{"compound": "monoclinic HfO₂", "system": "(Sc_Hf–F_O) defect complex, charge +1, spin 1/2, on the O site with 3 Hf at a mean 2.08 Å, about C1 symmetry, nucleus: Hf with 7 O at 2.04 to 2.23 Å, 2.23 Å from the atom with the most spin", "method": "PBEsol on HSE06 geometries", "remark": "the isotropic part lacks core polarization", "¹⁷⁷Hf Fermi contact hyperfine interaction [MHz]": -11.0, "axial part (A∥ − A_iso)/2 of the ¹⁷⁷Hf hyperfine tensor [MHz]": -0.32}